Computed values

Compound	Case	Theory	Remark	Result
α-cristobalite SiO2(101) with 2.4 OSiMe3 and 2.4 OH per nm²	C atom (in C4H8O; bonded to 2 H and 2 C; one of 2 alike) of reacted butanal (turned into C5H11O (with CH3 from the slab, on Si)), coverage 0.61 per nm²	HSE06 ΔSCF on r²SCAN+rVV10 geometries	not checked against measurements; one of several forms of this termination; other products may be lower	core-level C 1s binding-energy shift (relative to C bonded to 2 H and 2 C in gaseous butanal, a mean over 2 such atoms) -1.35 eV
amorphous HfO2 bearing 6.7 OH groups per square nanometer	C atom (in C4H10AlO; bonded to H, O and 2 C) of the adsorbed product of the step O-H* + AlMe2(OiPr) → O-AlMe(OiPr)* + CH4, coverage = 0.84/nm2	r²SCAN ΔSCF on r²SCAN+rVV10 geometries	not checked against measurements; one small patch, and a learned potential made the glass; the product may have lower forms	C 1s XPS chemical shift vs. C bonded to H, O and 2 C in gaseous dimethylaluminium isopropoxide -0.80 eV; initial-state part of the C 1s shift (relative to C bonded to H, O and 2 C in gaseous AlMe2(OiPr)) 0.27 eV; final-state part of the C 1s core-level shift relative to C bonded to H, O and 2 C in gas-phase AlMe2(OiPr) -1.07 eV